Simulation summary

We ran DFT-HSE06 on interstitial W in monoclinic HfO2 (P21/c) (charge -3, spin 1/2, about C1 symmetry, nucleus: Hf with 7 O at 2.10 to 2.27 Å and 1 W at 2.57 Å, 2.57 Å from the atom with the most spin) (remark: hardly checked against measurements for such a metal; this charge is never the stable one; the isotropic part lacks core polarization) and found that its isotropic hyperfine coupling constant of ¹⁷⁷Hf is 42.6 MHz and its axial hyperfine constant b of hafnium-177 with A∥ = a + 2b is 6.48 MHz. When the reaction Ti(N(CH3)2)2(C2H5)Cl* + H* → Ti(N(CH3)2)2Cl* + C2H6* on Al-terminated Al3Ti(110) is calculated with r²SCAN+rVV10//rev-vdW-DF2 (remark: the same calculation in rev-vdW-DF2 missed its lab check), the ETS − EIS, with the reactants adsorbed separately as the initial state is 0.63 eV. We ran r²SCAN with semicore states on an O atom (bonded to 2 In and 1 Ga at 1.84 to 2.13 Å) in amorphous indium gallium zinc oxide with an atomic ratio of In:Ga:Zn = 4:2:3 (pristine, quenched model 1) (remark: such values missed their lab check; a learned potential made the glass) and found that its ¹⁷O C_Q is 4.69 MHz. When atomic H adsorbed on Mo(110) precovered with 1.7 C6H6 per nm² (1.75 nm² cell) is calculated with optB88-vdW//rev-vdW-DF2 (remark: the same calculation in rev-vdW-DF2 missed its lab check on clean surfaces; the clean surface's cell may differ in width), the weakening of adsorption relative to the clean surface (positive if weaker) is -0.02 eV.